crystal; system; method; remark; result
amorphous Si3N4 with 4.3 NH2 and 4.3 NH per nm²; "reaction N-H* + Hf(NEtMe)4 → N-Hf(NEtMe)3* + HNEtMe (Hf(NEtMe)4 = tetrakis(ethylmethylamido)hafnium) at a full inhibitor layer of acetic acid (bound by AcOH + NH2* → C2H3O2* + NH3; 4.3 per nm²), 1.16 nm² cell, gas at 10 Pa"; transition-state theory on ωB97M-V//r2SCAN+rVV10; "not checked against measurements; crowded by its periodic images; its edge-sharing tetrahedra may be unusually reactive; one patch of a glass that a learned potential made; the slab has a lower form; with estimated vibrations"; "Arrhenius parameter Ea for the rate constant from the adsorbed state at 250 °C 1.89 eV; log10(k/s⁻¹) from the adsorbed state at 250 °C -8.3"
bare Mo(110); "reaction MoCl5 → MoCl4* + Cl* at a full inhibitor layer of acetylacetone (enol) (bound by Hacac → C5H7O2* + ½ H2; 3.3 per nm²), less one molecule per cell,, 1.54 nm² cell, gas at 10 Pa"; transition-state theory on optB88-vdW//r2SCAN+rVV10; "not checked against measurements; an unconfirmed saddle; with estimated vibrations"; "Arrhenius parameter Ea for the rate constant from the adsorbed state at 400 °C 0.53 eV; log10(k/s⁻¹) from the adsorbed state at 400 °C 9.2; lg(k_rev/s⁻¹), T = 400 °C 12.7; lg(rf / s⁻¹) per site, reverse reaction excluded, T = 400 °C 4.1"
OH-terminated amorphous SiO₂ (4.1 OH nm⁻²); "reaction [C4H10O2Si]H* + MoCl5 → [C4H10O2Si]MoCl4* + HCl at a full inhibitor layer of butyltrihydroxysilane (bound by Si(nBu)(OH)3 + H* → SiC4H11O2* + H2O; 2.8 per nm²), 1.45 nm² cell, gas at 10 Pa"; transition-state theory on r2SCAN+rVV10; "not checked against measurements; an unconfirmed saddle; one patch of a glass that a learned potential made; the slab has a lower form; with estimated vibrations"; "Arrhenius parameter Ea for the rate constant from the adsorbed state at 400 °C 0.98 eV; lg(A/s⁻¹) for the forward reaction of the adsorbed reactant, T = 400 °C 13.2; log10(k/s⁻¹) from the adsorbed state at 400 °C 5.9; lg(k_rev/s⁻¹), T = 400 °C 8.4; log10 of the reaction probability per impingement at T = 400 °C -3.5"
bare W(110); "reaction HfCp(NMe2)3 → C11H22HfN3* + H* (by C-H scission; HfCp(NMe2)3 = (cyclopentadienyl)tris(dimethylamido)hafnium) at a full inhibitor layer of aniline (bound by aniline → C6H6N* + ½ H2; 2.0 per nm²), less one molecule per cell,, 1.48 nm² cell, gas at 10 Pa"; transition-state theory on optB88-vdW//r2SCAN+rVV10; "not checked against measurements; an unconfirmed saddle; with estimated vibrations"; "Arrhenius parameter Ea for the rate constant from the adsorbed state at 250 °C 0.71 eV; log10(k/s⁻¹) from the adsorbed state at 250 °C 6.3; lg(k_rev/s⁻¹), T = 250 °C -6.8; log10 of the reaction probability per impingement at T = 250 °C 0.0"
OH-terminated amorphous Al₂O₃ (7.2 OH nm⁻²); "reaction [C2H5O]* + Mo(NtBu)2(NMe2)2 → NMe2* + [C2H5O]Mo(NtBu)2(NMe2) (Mo(NtBu)2(NMe2)2 = bis(tert-butylimido)bis(dimethylamido)molybdenum) at a full inhibitor layer of ethanol (bound by EtOH + OH* → C2H5O* + H2O; 5.4 per nm²), 1.11 nm² cell, gas at 10 Pa"; transition-state theory on HSE06-D3(BJ)//r2SCAN+rVV10; "not checked against measurements; crowded by its periodic images; from a constrained structure, not a true saddle; one patch of a glass that a learned potential made; the constraint may raise the top; the products lie above the transition state; the slab has a lower form; with estimated vibrations"; "Arrhenius parameter Ea for the rate constant from the adsorbed state at 250 °C 2.05 eV; log10(k/s⁻¹) from the adsorbed state at 250 °C -9.6"
amorphous HfO2 with 6.7 OH per nm²; "reaction C5H13O2Si* + H2 → C5H14O2Si + H* at a full inhibitor layer of trimethoxy(propyl)silane (bound by Si(nPr)(OMe)3 + H* → SiC5H13O2* + CH4O; 2.5 per nm²), 1.19 nm² cell, gas at 10 Pa"; transition-state theory on r2SCAN+rVV10; "this method missed its lab check on layers' densities and losses; a higher saddle may lie on the way; one patch of a glass that a learned potential made; the reference surface relaxed to a lower form"; "Arrhenius parameter Ea for the rate constant from the adsorbed state at 250 °C 1.91 eV; lg(A/s⁻¹) for the forward reaction of the adsorbed reactant, T = 250 °C 8.3; log10(k/s⁻¹) from the adsorbed state at 250 °C -10.1; lg(k_rev/s⁻¹), T = 250 °C 10.4; log10 of the reaction probability per impingement at T = 250 °C -22.1"
clean C54-TiSi₂(001); "reaction Ru(tmm)(CO)3 → Ru(CO)3* + tmm* (Ru(tmm)(CO)3 = tricarbonyl(trimethylenemethane)ruthenium) at a full inhibitor layer of butanethiol (bound by BuSH → C4H9S* + H*; 5.1 per nm²), 1.57 nm² cell, gas at 10 Pa"; transition-state theory on r2SCAN+rVV10; "not checked against measurements; a surface atom is drawn up, over an unknown barrier; from a constrained structure, not a true saddle; its electronic state is in doubt; other bonds change too; the slab has a lower form; with estimated vibrations"; "Arrhenius parameter Ea for the rate constant from the adsorbed state at 250 °C 3.70 eV; lg(A/s⁻¹) for the forward reaction of the adsorbed reactant, T = 250 °C 11.4; log10(k/s⁻¹) from the adsorbed state at 250 °C -24.3; log10 of the reaction probability per impingement at T = 250 °C -38.8"
bare TiN(100); "reaction Zr(NMe2)4 → C8H23N4Zr* + H* (by C-H scission, on the surface's metal atoms; Zr(NMe2)4 = tetrakis(dimethylamido)zirconium) at a full inhibitor layer of aniline (bound by aniline → C6H6N* + ½ H2; 4.5 per nm²), 1.78 nm² cell, gas at 10 Pa"; transition-state theory on r2SCAN+rVV10; "not checked against measurements; a higher saddle may lie on the way; an unconfirmed saddle; its electronic state is in doubt; with estimated vibrations"; "Arrhenius parameter Ea for the rate constant from the adsorbed state at 250 °C 2.87 eV; lg(A/s⁻¹) for the forward reaction of the adsorbed reactant, T = 250 °C 7.4; log10(k/s⁻¹) from the adsorbed state at 250 °C -20.2"
bare Ru(0001); "reaction Ru(EtCp)(dmpd) → C14H19Ru* + H* (by C-H scission; Ru(EtCp)(dmpd) = (2,4-dimethylpentadienyl)(ethylcyclopentadienyl)ruthenium), 1.01 nm² cell, gas at 10 Pa"; transition-state theory on r2SCAN+rVV10; "this method missed its lab check on sticking probabilities; a lower path may exist; crowded by its periodic images; the adsorbed molecule has a nearly broken bond"; "Arrhenius parameter Ea for the rate constant from the adsorbed state at 250 °C 1.62 eV; lg(A/s⁻¹) for the forward reaction of the adsorbed reactant, T = 250 °C 14.6; log10(k/s⁻¹) from the adsorbed state at 250 °C -1.0"
amorphous WO₃ with 4.1 OH/nm² (model of the native oxide on W); "reaction MoCl5 → MoCl4* + Cl* at a full inhibitor layer of (dimethylamino)trimethylsilane (bound by SiMe3(NMe2) + H* → SiC3H9* + C2H7N; 2.7 per nm²), 1.46 nm² cell, gas at 10 Pa"; transition-state theory on HSE06-D3(BJ)//r2SCAN+rVV10; "not checked against measurements; a higher saddle may lie on the way; an unconfirmed saddle; one patch of a glass that a learned potential made; with estimated vibrations"; "Arrhenius parameter Ea for the rate constant from the adsorbed state at 400 °C 1.03 eV; log10(k/s⁻¹) from the adsorbed state at 400 °C 3.4; lg(rf / s⁻¹) per site, reverse reaction excluded, T = 400 °C -5.4"
OH-terminated amorphous InGaZnO₄ (6.9 OH nm⁻²); "reaction [C4H9S]* + Ru(EtCp)2 → EtCp* + [C4H9S]Ru(EtCp) (Ru(EtCp)2 = bis(ethylcyclopentadienyl)ruthenium) at a full inhibitor layer of butanethiol (bound by BuSH + OH* → C4H9S* + H2O; 5.2 per nm²), 1.16 nm² cell, gas at 10 Pa"; transition-state theory on rev-vdW-DF2//r2SCAN+rVV10; "not checked against measurements; from a constrained structure, not a true saddle; one patch of a glass that a learned potential made; the slab has a lower form; with estimated vibrations"; "Arrhenius parameter Ea for the rate constant from the adsorbed state at 250 °C 3.30 eV; log10(k/s⁻¹) from the adsorbed state at 250 °C -19.1; log10 of the reaction probability per impingement at T = 250 °C -32.4"
a-Si₂N₂O surface with 1.7 NH₂ nm⁻², 3.4 OH nm⁻² and 3.4 NH nm⁻²; "reaction O-H* + MoO2Cl2 → O-MoO2Cl* + HCl at a full inhibitor layer of (dimethylamino)trimethylsilane (bound by SiMe3(NMe2) + H* → SiC3H9* + C2H7N; 2.5 per nm²), 1.18 nm² cell, gas at 10 Pa"; transition-state theory on optB88-vdW//r2SCAN+rVV10; "not checked against measurements; its edge-sharing tetrahedra may be unusually reactive; one patch of a glass that a learned potential made; the slab has a lower form; with estimated vibrations"; "Arrhenius parameter Ea for the rate constant from the adsorbed state at 400 °C 1.33 eV; log10(k/s⁻¹) from the adsorbed state at 400 °C 1.1; lg(k_rev/s⁻¹), T = 400 °C 11.9; log10 of the reaction probability per impingement at T = 400 °C -12.3"